* YMn2Si2 (I4/mmm), point defect Ga_Si, 10% Ga substitution: r2SCAN average DOS within approximately ±0.4 eV of the Fermi level 0.507 states/eV per atom, near-E$_F$ spin polarization -29.34 %, cell spin magnetic moment 21.24 Bohr magnetons, largest local spin magnetic moment μ$_{spin}$ 2.426 Bohr magnetons
* YSc2Pt9 (P4/mmm): BEEF-vdW average DOS within approximately ±0.4 eV of the Fermi level 0.656 states/eV per atom
* triclinic CaAl$_3$Ge (P1): PBEsol average DOS within approximately ±0.4 eV of the Fermi level 0.418 states/eV per atom
* monoclinic CaPd$_6$In$_6$ (C2/m), neutral antisite Ca on the In sublattice (6-fold site), 26-atom simulation cell: PBEsol average DOS within approximately ±0.4 eV of the Fermi level 0.458 states/eV per atom
* Heusler VCo$_2$Ga, Zn substituting for Co, on 1 of 16 sublattice sites: r2SCAN average DOS within approximately ±0.4 eV of the Fermi level 0.392 states/eV per atom, near-E$_F$ spin polarization 48.29 %, cell spin magnetic moment 15.07 Bohr magnetons, largest local spin magnetic moment μ$_{spin}$ 1.212 Bohr magnetons
* Pd12Au3Bi (P4/mmm), neutral Au vacancy (site 2 of 2), 32-atom cell: r2SCAN+SOC average DOS within approximately ±0.4 eV of the Fermi level 1.051 states/eV per atom
* D019 Fe$_3$Ge, Ru substituting for Fe, on 1 of 18 sublattice sites: r2SCAN average DOS within approximately ±0.4 eV of the Fermi level 0.540 states/eV per atom, near-E$_F$ spin polarization -22.03 %, cell spin magnetic moment 41.4 Bohr magnetons, largest local spin magnetic moment μ$_{spin}$ 2.550 Bohr magnetons
* ScZrTi2P2 (I4mm), neutral Ti vacancy, 30-atom cell: LDA average DOS within approximately ±0.4 eV of the Fermi level 0.777 states/eV per atom
* tetragonal Ge$_3$C$_2$ (I-4m2): r2SCAN+SOC average DOS within approximately ±0.4 eV of the Fermi level 0.066 states/eV per atom
* rhombohedral Mo$_2$Mn$_3$Co (R-3m): LDA (VWN) average DOS within approximately ±0.4 eV of the Fermi level 1.214 states/eV per atom
* Hf2Nb3C5 (C2/m), W substituting for Nb (site 2 of 2), 1 in 9: r2SCAN average DOS within approximately ±0.4 eV of the Fermi level 0.281 states/eV per atom
* orthorhombic Si$_3$CGe$_2$ (Imm2): GFN1-xTB (tight binding) average DOS within approximately ±0.4 eV of the Fermi level 0.077 states/eV per atom